Calculations on neutral oxygen at an interstitial site in hexagonal CuZn15 in #187 (48-atom supercell) with HISS yield a density of electronic states g(E) within roughly 0.4 eV on either side of the Fermi level of 0.140 states/eV per atom.

With PBEsol+DMFT, we obtain for Te substituting for Se in CuSeO4 in C2/c (1 in 6) a long-time d-shell moment in the paramagnet (maximum over sites) of 0.856 Bohr magnetons and a largest unscreened (instantaneous) d-shell local moment of 0.940 Bohr magnetons.

With PET-OMat-S (machine-learned potential), we obtain for monoclinic ZnCd3Si4As8 in #5 a S-wave velocity of the polycrystalline material of 2.607 km s⁻¹ and a Debye temperature (elastic) of 298.7 K.

With PET-OMat-S (machine-learned potential), we obtain for tellurium-site iodine in monoclinic Cd2Zn2Se3Te in #5 (1 of 4 replaced) a substitutional energy of 0.31 eV.

Calculations on the (010) surface plane of orthorhombic BaTeI in #71 (film thickness 16.2 Å) with r2SCAN yield a CBM depth below vacuum of 3.57 eV.

With MN15-L, we obtain for Sn substituting for Mg (next to 3 Mg, 1 Pd and 3 Rh) in Mg6Rh2Pd in P-3m1 (1 in 24) a density of electronic states g(E) within roughly 0.4 eV on either side of the Fermi level of 0.350 states/eV per atom.

With HSE06, we obtain for the (110) surface plane of tetragonal MgNi2Ga in #123 (film thickness 8.3 Å) a calculated VBM–CBM gap of 0.00 eV.

With LDA, we obtain for cobalt-site aluminum (site 3 of 4) in hexagonal FeCo7 in #187 (dopant: Al, 3.57%) a density of electronic states g(E) within roughly 0.4 eV on either side of the Fermi level of 1.305 states/eV per atom, a spin polarization near E_F of -28.12 %, a net spin magnetic moment per cell of 49.15 Bohr magnetons and a maximum atom-resolved spin moment of 2.177 Bohr magnetons.

Calculations on a neutral vacant oxygen site (4-fold site) in orthorhombic YWO4 in #65 (24-atom cell, chemical potentials of the pure elements) with HSE06 (remark: doubtful: it includes the strain energy of another functional's geometry) yield a formation energy of 3.01 eV.

Calculations on rhombohedral Fe6ZrGe4 in #166 with r2SCAN (remark: not the ground state) yield a calculated VBM–CBM gap of 0.00 eV.

Calculations on a 2D slab of monoclinic cobalt(III) chloride in #12 (3-layer) with HISS yield a CBM depth below vacuum of 4.84 eV.

Calculations on a sheet of PbClI in P3m1 (3 layers) with HSE06 yield a calculated min. direct gap of 3.489 eV.

Calculations on a (11-20) thin film of nickel trifluoride (approx. thickness 10 Å, Cl instead of the outermost F) with PBEsol yield an E_vac − E_VBM of 5.84 eV.

With HSE06, we obtain for the (110) surface plane of carbon nitride imide (HC2N3) (film thickness 7.7 Å) a calculated VBM–CBM gap of 4.47 eV.

Calculations on the (110) surface plane of tetragonal Y2ZnIn in #123 (film thickness 10.1 Å) with HSE06 yield a density of electronic states g(E) within roughly 0.2 eV on either side of the Fermi level of 0.697 states/eV per atom.

Calculations on the (11-20) surface plane of rhombohedral CsPrS2 in #166 (film thickness 4.2 Å) with r2SCAN yield a CBM depth below vacuum of 3.15 eV.

Calculations on W substituting for Y (site 2 of 2) in YInO3 in P63cm (1 in 6) with DSH (remark: doubtful) yield a net spin magnetic moment per cell of 2.5 Bohr magnetons and a maximum atom-resolved spin moment of 1.999 Bohr magnetons.

Calculations on L12 PtNi3 in #221 with LDA yield a density of electronic states g(E) within roughly 0.2 eV on either side of the Fermi level of 1.681 states/eV per atom, a Fermi-surface average of v_F of 2.509 10⁵ m/s, a spin polarization near E_F of -52.53 %, a maximum atom-resolved spin moment of 0.611 Bohr magnetons, a magnetocrystalline anisotropy energy (MAE, easy axis positive) of 0.000 meV/atom and a uniaxial magnetocrystalline anisotropy constant K_u (positive for easy axis) of 0.000 MJ/m³.

With r2SCAN, we obtain for FeZn2Al6 in P-62m a density of electronic states g(E) within roughly 0.4 eV on either side of the Fermi level of 0.377 states/eV per atom.

Calculations on the (010) surface plane of orthorhombic NbCuSn in #62 (film thickness 5.8 Å) with optB88-vdW yield a WF of 4.50 eV.

Calculations on O substituting for N (site 1 of 6) in HfZr4TiN6 in P3m1 (1 in 18) with BEEF-vdW (remark: doubtful: it includes the strain energy of another functional's geometry) yield a substitutional energy of -1.77 eV.

Calculations on tetragonal CaIn2Ga2 in #139 with PET-OMat-S (machine-learned potential) yield an average volume per atom of 24.8 Å³ per atom.

Calculations on tetragonal BaPt2Zn2 in #139 with PBEsol yield a lowest zone-center optical phonon frequency (negative if imaginary) of 60.72 cm⁻¹.

With r2SCAN, we obtain for trigonal InAlAsSb in #156 an a-axis length of 4.331 Å and a lattice parameter c of 7.113 Å.